Calculated properties

When unstrained ZnSe (zincblende, F-43m) is measured, the band gap is 2.82 eV (direct).
Q: What does DD-r2SCANH give for ZnSe (+1.2% shear strain between [110] and [001])?
A: The computed E_g^dir is 2.563 eV.

Q: What does HSE06 give for rhombohedral BeCd6S3Te4 (space group R3m) (at 2 GPa)?
A: The computed band gap is 1.0 eV.